Compound, Case, Theory, Remark, Thermodynamically stable charge state for all Fermi levels in the Si₀.₇₅Ge₀.₂₅ gap [e]
Ga on Si's site near the interface of pseudomorphic Si0.75Ge0.25 on Si(001), "2.1 Å into the Si₀.₇₅Ge₀.₂₅ from interface 1, site bonded to 4 Si", HSE, one site in one model; shallow levels aren't counted, -1
Si dangling bond (backed by two Si and one O) with added SH near the interface of SiO2 on Si0.75Ge0.25(001) strained to Si, "located in Si₀.₇₅Ge₀.₂₅, interface 2 at a distance of 0.8 Å", HISS, one site in one model; shallow levels aren't counted; a lower structure may be missing, 0.00